With r²SCAN, we obtain for diffusion of the pair of substitutional P and a vacancy on Ru sites along the Σ9 (221)[1-10] symmetric tilt grain boundary in CsCl-type RuAl (remark: not checked against measurements; the defect's lowest form includes an antisite, and might come apart) a defect segregation energy with respect to bulk RuAl (negative = bound) of -2.66 eV.
Calculations on F at the symmetric Σ11 (113)[1-10] tilt GB in face-centered cubic Al (on Al sites, solute coverage 2.52 atoms/nm²) with PBEsol + Landauer transport (remark: the same calculation in r2SCAN missed its lab check on pure metals' clean boundaries; may not be converged) yield an additional specific resistance due to the solute of 0.15 fΩ m², a resistance-area product of 0.439 fΩ m², a mean electron reflectance of 40.0 % and a Landauer–Büttiker conductance per unit area of 0.9100 ×10¹⁵ S/m².
Calculations on an O vacancy with added F near the Al2O3/Ga-terminated GaAs(001) interface (0.1 Å into the amorphous Al2O3 from interface 1, the upper cation-terminated (001) face of GaAs against Al2O3) with r²SCAN (remark: one site in one model; shallow levels aren't counted) yield a stable charge state q for E_F anywhere in the GaAs band gap of 1 e.
Calculations on O on Se's site next to a vacancy of W in 2H-WSe2 in P63/mmc (2H polytype, at the measured lattice, charge -2, C1 but nearly Cs symmetry, local vibrational mode: the highest of 3) with PBEsol (remark: the ground state's spin is unsure) yield a harmonic vibrational frequency (72-site supercell, single k-point) of 595 cm^-1.
With DD-PBE0 on HSE06 geometries, we obtain for the point defect Zn_Si in 4H-silicon carbide (4H polytype, charge -1, spin 1/2, on the hexagonal site of Si, about Cs symmetry, nucleus: C with 4 Si at 1.88 to 1.90 Å, 6.32 Å from the atom with the most spin, mean of 2 alike) an isotropic HFCC for ¹³C of 3.66 MHz, a dipolar part of the ¹³C hyperfine interaction, (A∥ − A_iso)/2 of 2.87 MHz and a N↑ − N↓ in the atom's Voronoi cell of 0.024 electrons.
With r2SCAN+rVV10, we obtain for a top Zr atom (originally bonded to 6 F; already out on the surface, 6.4 Å from its lattice site) carrying 4 OCH3 (the surface has 4 F fewer) on fluorinated monoclinic ZrO2(-111) surface at a F coverage of 18.0 nm⁻² (on a reconstructed surface, cell area 1.33 nm²) (remark: includes a rearrangement of the surface; the surface has many rebuilt forms, and lower ones may exist; the surface is metastable, as it has a lower form) an atoms-in-molecules (AIM) Bader charge of Zr of 2.68 e, a total net charge on the ligands (Bader) of -2.42 e, a Δz of the Zr atom (positive outward) of -0.61 Å, a smallest bond length linking the zirconium atom to the surface of 2.39 Å and a N_b(Zr–surface), remaining of 1.
With rev-vdW-DF2//r2SCAN+rVV10, we obtain for the ligand transfer F* + AlCl(CH3)2 → Cl* + AlF(CH3)2, which hands Cl to a top Hf atom (originally bonded to 5 F and 3 O) on fluorinated monoclinic HfO2(-111), with 18.3 F per nm² (1.31 nm² cell) (remark: not checked against measurements; the ligand ends on another atom; the starting site has a lower form; the surface is metastable, as it has a lower form) a reaction energy from the strongest-bound state located to the separated products of 1.46 eV.
With HSE06, we obtain for an O vacancy with added S near the interface of HfO2/SiO2 on Si0.75Ge0.25(001) strained to Si (0.1 Å into the amorphous SiO2 from interface 1, the upper (001) face of Si0.75Ge0.25 against SiO2) (remark: one site in one model) a net spin moment, q = 0 of 0.00 μ_B, a nearest-neighbour distance of the S atom (S–Si), q = 0 of 2.106 Å and a q_IAO(S), charge state 0 of -0.40 e.
Calculations on an extra Rh atom in amorphous CaMgSi2O6 (charge +3, Fermi level at mid-gap, mean over cells' lowest sites) with r2SCAN+rVV10 on r2SCAN geometries (remark: not checked against measurements; a learned potential made the glass) yield an E_sol (ref. bulk Rh) of 4.03 eV and an insertion energy relative to an isolated Rh atom of -1.76 eV.
With HSE06 ΔSCF on r2SCAN+rVV10 geometries, we obtain for an F atom (bonded to H, and to Si of the surface) of intact adsorbed HF on bare (10-10)-oriented β-Si3N4 surface (areal coverage of 0.76 per square nanometer) (remark: not checked against measurements; at best metastable, as a reacted form is lower; less sure, as electrons probably drifted into a level that the hole pulls down) a chemical shift ΔE_b of the fluorine 1s binding energy relative to fluorine bonded to hydrogen in HF vapour of 1.61 eV.
With PBE0-D3(BJ)//ωB97X-D3(BJ), we obtain for the exchange reaction BH2CH3(g) + SiH4(g) → BH3(g) + SiH3CH3(g) (remark: not checked against measurements) a Δ‡H at 298 K (singlet PES, referenced to separated reactants) of 52.4 kJ/mol.
Calculations on As-substituted ZnO (P63mc, Zn-site dopant fraction 1.39%, dopant density 5.9×10²⁰ cm⁻³) (periodic array of neutral dopants, undoped r2SCAN lattice, site symmetry m, no SOC) with TASK on r2SCAN geometries (remark: not checked against measurements; another form is close in energy, and other methods may prefer it) yield an Ω_cell × rms electron–dopant matrix element M_kk′ for k and k′ 0.40 Å⁻¹ apart at 0.54 eV from the band edge of 140 eV Å³.
With transition-state theory on rev-vdW-DF2//r2SCAN+rVV10, we obtain for the reaction Sn-O-H* + GaMe3 → Sn-O-GaMe2* + CH4 (next cycle's ligand exchange; following O-H* + SnCl4 → O-SnCl3* + HCl and then O-SnCl3* + H2O → O-SnCl2(OH)* + HCl and then O-SnCl2(OH)* + H2O → O-SnCl(OH)2* + HCl and then O-SnCl(OH)2* + H2O → O-Sn(OH)3* + HCl; the grafted Sn is bonded to one O and one OH of the surface) on α-cristobalite SiO2(101) with 4.9 single silanols per nm² (1.63 nm² cell) (remark: r2SCAN+rVV10 missed its lab check on barriers; the starting surface has a lower form) a log10 k for the surface reaction of the adsorbed reactant (k in s⁻¹, 300 °C) of 7.4 and a log10 k for the surface reaction of the adsorbed reactant (k in s⁻¹, 400 °C) of 8.1.
Calculations on the reaction SiFI2* → SiFI* + I* on Ni/Si-terminated NiSi(010) (axes b < a < c) with RPBE//rev-vdW-DF2 yield an energy barrier for the surface reaction from the adsorbed initial state of 0.08 eV.
Calculations on the aqueous cleavage of the Sn-N bond of SnF3-NHSn(OH)3 (a cluster model of the oxidised surface of a nitride of Sn) by HF (3 further explicit waters, etchant at 1 mol/L, a path on which the metal first binds the new group) with ωB97M-V/C-PCM//B3LYP-D4 (remark: this method missed its lab check; rough, as its top isn't a saddle; the metal has fewer neighbors than in many solids, so may react far more easily than its film; the metal may hold too few waters; ωB97M-V's barriers on metals are below measured ones; forms with a further bridge, which can be much lower, were left out) yield a Gibbs energy of activation at 25 °C taken as the largest increase from the reactants or any preceding minimum of 88.2 kJ/mol and a log10 of the pseudo-first-order Eyring rate constant per bond in s⁻¹ at 25 °C and 1 mol/L etchant of -2.7.
With PBE0-D3(BJ)/SMD//B3LYP-D4, we obtain for the aqueous oxidation of the Si-B bond of SiH2(OH)-BH3⁻ (a cluster model of boron-doped silicon) by ClO⁻ (3 further explicit waters, etchant at 1 mol/L, one-step oxidation) (remark: this method missed its lab check; the change with temperature is unreliable; continuum solvation is poor at so high a charge; only the oxidant's O transfer was searched, and its Cl transfer may be much faster) a log10 of the pseudo-first-order Eyring rate constant per bond in s⁻¹ at 80 °C and 1 mol/L etchant of 0.1.
With HSE06, we obtain for the point defect Mn_Sn in rutile tin dioxide in P42/mnm, tetragonal (charge -1, spin 2, about C2h symmetry, nucleus: Sn with 6 O at 2.00 to 2.08 Å, 3.71 Å from the atom with the most spin, mean of 2 alike) (remark: rough, as it's sensitive to the k-mesh; the isotropic part lacks core polarization) an isotropic component of the tin-119 hyperfine tensor of -27.5 MHz and an anisotropic part (A∥ − a)/2 of the ¹¹⁹Sn hyperfine interaction of -1.11 MHz.
Calculations on Mn on Al's site in In3AlAs4 in P-43m (an ordered alloy) with HSE06 (remark: this charge state isn't settled) yield a nearest-neighbor Mn-As distance (charge state -1) of 2.54 Å and a Δr(Mn) from the lattice site, q = -1 of 0.00 Å.
Calculations on wurtzite Al0.75Sc0.25N with O on 6.25% of the anion sites and compensating vacancies on 2.08% of the cation sites ((0001) film at -2% biaxial strain, one quasi-random Al35Sc12N45O3 cell, uniform polarization reversal through the layered hexagonal structure) with LDA (remark: the same calculation in r2SCAN+rVV10 missed its lab check; real films switch at far lower fields) yield an intrinsic E_c from the steepest slope of the path (forward) of 34.2 MV/cm and an intrinsic coercive field for backward switching, from the steepest slope of the energy path of 33.3 MV/cm.
Calculations on the ligand transfer F* + Hacac → acac* + HF, which hands acac to a top In atom (originally bonded to 3 O and 3 F) on fluorinated bixbyite In2O3(111), with 3.4 F per nm² (1.78 nm² cell) with rev-vdW-DF2//r2SCAN+rVV10 (remark: not checked against measurements; the ligand ends on another atom) yield a net reaction energy including product desorption, relative to the separated reactants of -0.05 eV.
Calculations on a 5-atom Pt cluster on bare RuO2(110) (lowest heaped or upright form) with PBEsol (remark: the slab's magnetism may be an artefact) yield a shortest Pt-Pt bond length in the cluster of 2.54 Å, a d_min to surface O of 1.97 Å, a net Bader charge of the cluster of 0.95 e, a μ_spin(cluster), Hirshfeld of 0.0 μ_B and an E_adh, frozen free-cluster reference (positive = bound) of 9.13 eV.
With r2SCAN ΔSCF on r2SCAN+rVV10 geometries, we obtain for a Zn atom (bonded to 3 O of the surface) of the adsorbed product of the step O-H* + O-ZnEt* → (O)2Zn* + C2H6 (earlier: ZnEt2 binds at O-H and loses Et as C2H6) on amorphous InGaZnO4 with 6.9 OH per nm² (coverage 0.86 per nm²) (remark: not checked against measurements; one small patch, and a learned potential made the glass; the surface is metastable, as it has a lower form; the product may have lower forms) a ΔBE of Zn 2p3/2 vs. 2-fold C-coordinated Zn in gas-phase Zn(C2H5)2 of -1.16 eV, an initial-state part of the Zn 2p3/2 shift (relative to Zn bonded to 2 C in gaseous ZnEt2) of -0.48 eV and a final-state (screening) part of the Zn 2p3/2 shift (relative to Zn bonded to 2 C in gaseous ZnEt2) of -0.68 eV.
With r2SCAN+rVV10, we obtain for Ca-Nb codoped zincblende GaN with 8.33% and 4.17% of the cations replaced, respectively (stress-free, Ga42Ca4Nb2N48 SQS supercell, one configuration) a V/N_cation of 23.80 Å³.
Calculations on an O atom (bonded to 2 Ga and 2 Zn; 3.46 Å from the defect) at interstitial H (charge +1; as a hydroxyl; nearest metals Ga at 2.5 Å, Zn at 2.6 Å, Ga at 2.7 Å, In at 2.7 Å and In at 2.8 Å) in amorphous oxide with a metal composition of In:Ga:Zn = 1:1:2 with HSE06 on r2SCAN geometries (remark: such values missed their lab check; a learned potential made the glass; includes a lasting rearrangement of the glass) yield a C_Q(¹⁷O) of 2.47 MHz.
Calculations on an O atom (bonded to 1 In and 2 Ga; 2.58 Å from the defect) at an O vacancy holding one H (charge +1; as H on metal; the missing O was bonded to 2 In and 2 Ga; nearest metals In at 1.9 Å, Ga at 2.0 Å, In at 2.1 Å, Ga at 2.9 Å and Ga at 3.6 Å) in a-InGaO (In:Ga = 2:1) with HSE06 on r2SCAN geometries (remark: such values missed their lab check; a learned potential made the glass; includes a lasting rearrangement of the glass) yield a C_Q(¹⁷O) of 5.54 MHz.
Calculations on germanium-doped GaP (F-43m) with a dopant concentration of 7.7×10²⁰ atoms/cm³ (3.12% of the phosphorus replaced) (neutral dopants in a periodic supercell, undoped r2SCAN lattice parameters, without SOC) with HSE06 on r2SCAN geometries (remark: this method missed its lab check) yield a m*_opt (holes) of 0.452 mₑ and a bare plasma frequency ω_p of 1.53 eV.
Calculations on a surface Ge atom (bonded to 3 Ge, and to I of the adsorbate; 0.7 Å below the adsorbate-free surface's top heavy atom; one of 4 alike) beside reacted SiI4 (split into I2Si (on Ge) and 2 × I (on Ge)) on clean Ge(100)-p(2×2) with buckled dimers (areal coverage of 0.78 per square nanometer) with PBEsol ΔSCF on r2SCAN+rVV10 geometries (remark: its lab check passed, but had no case like this; a 3p hole stands in for the 3d one; other products may be lower) yield a Ge 3d5/2 BE (vs. E_vac of the adsorbate-free surface, one-point calibration to experiment) of 34.03 eV and an E_B(Ge 3d5/2) − E_B(substrate Ge 3d5/2) of 0.20 eV.
Calculations on Zr solute at the (20-21)[1-210] symmetrical tilt grain boundary in hcp Ru (1 solute atom per 0.72 nm²) with PBEsol (remark: only its sign in r2SCAN was checked against measurements) yield a Rice-Wang change in work of separation per solute atom, solute at its most stable site on either fracture surface (negative if embrittling) of -0.77 eV.
With r2SCAN on r2SCAN+rVV10 geometries, we obtain for reacted atomic O (turned into OH (with H from the slab, on C)) on diamond(100)-(2×1), with one H on each dimer atom (areal coverage of 0.99 per square nanometer) (remark: other products may be lower) a ΔE_vac (adsorbate-covered minus adsorbate-free surface) of 0.08 eV.
With r2SCAN-D4//ωB97X-D3(BJ), we obtain for an intermediate in the gas-phase ligand-exchange reaction ScCl3 + In(CH3)3 → Sc(CH3)Cl2 + In(CH3)2Cl (total spin 0, having both the existing and the new bonds) (remark: not checked against measurements) a relative enthalpy ΔH at 298 K (isolated reactants taken as zero) of -134.7 kJ/mol.
Calculations on nitrogen on the oxygen site near the Al2O3/GaN(0001) interface (1.8 Å into amorphous Al2O3 from interface 2 (N face, (000-1), of GaN), site bonded to 3 Al) with HISS (remark: one site in one model; the defect moves or rebonds away from this site; the same calculation in HSE06 missed its lab check) yield a defect transition level (0/-1) above E_V of GaN of 1.58 eV.
Calculations on (001)-oriented polar orthorhombic ZrO2 (space group Pca2_1) between short-circuited titanium-terminated TiN(111) electrodes (8 cation planes thick, rock-salt TiN strained to fit the film, abrupt single-domain model, polarization counted from cubic fluorite, with 1/2 O added for each outermost cation at its top interface, at the bottom electrode) with RPBE on r2SCAN+rVV10 geometries (remark: the same calculation in r2SCAN+rVV10 missed its lab check; a band edge is near the Fermi level in r2SCAN+rVV10, so carriers may spill into the film; electrons in the film probably pin an interface's barrier; includes any change in the interface's bonding) yield a Φ_n(P away from electrode) − Φ_n(P toward electrode) of 0.59 eV.